| Compound | System | Method | Remark | Result |
|---|---|---|---|---|
| sapphire (aluminum oxide) | C substitutional on Al (C<sub>Al</sub>), q = -1 | DFT-r2SCAN | - | Bader atomic charge at a single Al site (distance to defect centre: 3.2 Å) 2.52 e; Bader atomic charge at a single Al site (distance to defect centre: 4.0 Å) 2.51 e |
| a-SiO<sub>2</sub> (4.1 OH/nm²) | Al atom (bonded to H and 2 C, and to O of the surface) of intact adsorbed AlHMe2, areal coverage of 0.69 per square nanometer | r²SCAN on r²SCAN+rVV10 geometries | one small patch, and a learned potential made the glass; the surface is metastable, as it has a lower form; at best metastable, as a reacted form is lower | net Bader charge of the aluminum atom in the ground state 2.29 e; final-state partial charge on Al from Bader analysis, including the charge of the core hole 2.36 e; change in adsorbate Bader electron population from the ground state to the core-hole state (overestimates electron transfer) 0.15 |
| AlN(0001), with NH2 on three in four of the top Al atoms and NH3 on the rest | surface Al atom (bonded to 3 N, and to F of the adsorbate; 1.9 Å below the adsorbate-free surface's top heavy atom) beside reacted XeF2 (split into Xe (with no bond to the surface), F (with no bond to the surface) and F (on Al)), coverage 1.00 per nm² | r²SCAN on r²SCAN+rVV10 geometries | the slab has an unscreened polarization field; other products may be lower | net Bader charge of the aluminum atom in the ground state 2.43 e; final-state partial charge on Al from Bader analysis, including the charge of the core hole 2.78 e |
| bare Al(111) surface | surface Al atom (bonded to 9 Al, and to Cl and Mo of the adsorbate; 0.1 Å above the adsorbate-free surface's top heavy atom) beside the adsorbed product of the step MoOCl4 → MoOCl3* + Cl*, areal coverage of 0.91 per square nanometer | r²SCAN on r²SCAN+rVV10 geometries | the product may have lower forms | net Bader charge of the aluminum atom in the ground state 0.31 e; final-state partial charge on Al from Bader analysis, including the charge of the core hole -1.09 e |
| clean (110) surface of RuAl | surface Al atom (bonded to 6 Ru and 3 Al, and to 2 C of the adsorbate; 0.1 Å below the adsorbate-free surface's top heavy atom) beside intact adsorbed (benzene)(1,3-cyclohexadiene)ruthenium, areal coverage of 1.00 per square nanometer | r²SCAN on r²SCAN+rVV10 geometries | partly dissociated, with a bond stretched by over 18%; at best metastable, as a reacted form is lower | net Bader charge of the aluminum atom in the ground state 1.97 e; final-state partial charge on Al from Bader analysis, including the charge of the core hole 0.66 e |